DFT results

HSE06 hybrid DFT predicts that Pb$_{2}$SnMg$_{2}$Se$_{5}$ [I4mm] (remark: doubtful: it includes the strain energy of another functional's geometry) has a formation energy of -0.81 eV atom⁻¹. BEEF-vdW predicts that Sc$_{4}$IrAu$_{2}$Zn [R-3m] has a formation energy of -0.72 eV atom⁻¹. SevenNet-0 (machine-learned potential) predicts that Co$_{3}$Ru$_{4}$Cu$_{5}$ [P3m1] has a formation energy of 0.18 eV atom⁻¹. r2SCAN meta-GGA predicts that Au$_{2}$Ag$_{4}$Sn$_{3}$ [P-1] (remark: doubtful: it includes the strain energy of another functional's geometry) has a formation energy of 0.02 eV atom⁻¹.